Simulation summary

According to r2SCAN+rVV10, the reaction Al(CH3)3(g) → Al(CH3)2* + CH3* (dissociative adsorption) at the two atoms of one dimer (bare Si and bare Si) on 3C-SiC(001) (2×1), H-covered apart from the site (in-plane supercell area 1.52 nm²) has a bond distance of the new Al-Si bond in the product state of 2.50 Å and a bond distance of the new C-Si bond in the product state of 1.89 Å. According to rev-vdW-DF2, N migration (outward) at Al3Ti(110) (Al termination) (N_sub → N_ads between lowest-energy sites, starting depth ≤ 2.15 Å, weakest-bound of 4 adatoms per cell (5.7 nm⁻²), the rest coadsorbed) (remark: not checked against measurements) has an overall electronic energy barrier (w/o ZPVE) of 0.29 eV, a ZPE-corrected barrier minus uncorrected barrier of -0.02 eV and a frequency factor at 300 °C of 6.6e+12 s⁻¹. At the r2SCAN meta-GGA level, the substitutional Al-Co pair (both on Cu sites) in copper (Cu) in #225 (108-site supercell, pair separation 3.57 Å, lattice-site separation 3.57 Å, 4 common host neighbors) shows a change in total relaxation volume on association of the two defects of -0.1 Å³, a max. displacement of a matrix atom of 0.02 Å, an Al Bader charge of 1.76 e, a shortest aluminum-copper distance of 2.54 Å, an off-center displacement of Al of 0.00 Å and a Co Bader charge of 0.20 e. At the r2SCAN meta-GGA level, the recoil ejection of HfS from the surface of reconstructed, initially unterminated m-HfO2(001) with S substituting for O (8.5 per nm²) (HfS (bridging ligands included) kicked normal to and out of the surface, 2 Hf-O, 3 Hf-S and 1 S-Hf bonds to the surface, Hf lying 1.38 Å below the top atom, 1.06 nm² lateral cell, 0 K) shows a mean length of its Hf-O bonds to the surface before the kick of 2.17 Å, a mean length of its Hf-S bonds to the surface before the kick of 2.54 Å, a d(S–Hf) for the bond to the surface before the kick of 2.41 Å, a d(Hf-S) within the group, prior to the kick of 2.40 Å, a summed Bader atomic charges of the moiety before the momentum kick of 1.25 e and a net Bader charge of the kicked hafnium atom prior to recoil of 2.27 e. At the rev-vdW-DF2 level, dissociation of adsorbed Al(C2H5)(CH3) into adsorbed Al(C2H5) and CH3 on the Al-terminated (110) surface of D0₂₃ ZrAl3 (remark: this method missed its lab check; the top lies below the separated reactants or products) shows an activation energy (Ea) relative to the adsorbed reactant state of -0.02 eV. At the r2SCAN+rVV10//rev-vdW-DF2 level, the reaction Ru(C6H6)(chd)* + O* → Ru(cyclo[CCHCHCHCHCH])(chd)* + OH* on Ru(0001) precovered with 7.5 O per nm² (1.59 nm² cell, chd: 1,3-cyclohexadiene) (remark: the same calculation in rev-vdW-DF2 missed its lab check on clean surfaces' barriers; a lower path, on which other bonds change too, may exist) shows a reaction barrier referenced to the separately adsorbed reactants of 1.73 eV. At the rev-vdW-DF2 level, an ordered monolayer of the sulfonic acid C4H10O3S (R-SO3H → RSO3* + ½ H2, R = butyl) on bare Rh(111) (3.22 molecules per nm², 1 per cell) (remark: this kind of calculation missed its lab check) shows a z_max(molecules) − z_max(uncoated surface), excluding H atoms of 5.4 Å. At the r2SCAN+rVV10//rev-vdW-DF2 level, the reaction H2O* + O* → 2 OH* on Al/Rh-terminated RhAl(110) precovered with 6.9 Al(CH3) per nm² (slab cell with a surface area of 1.01 nm²) (remark: the same calculation in rev-vdW-DF2 missed its lab check on clean surfaces' barriers; the surface itself rearranges; the layer rearranges into a higher form than its reference, and a lower one may exist; it binds differently on the clean surface) shows a ΔΔE_TS (covered − clean, each vs. gas phase) of 2.01 eV.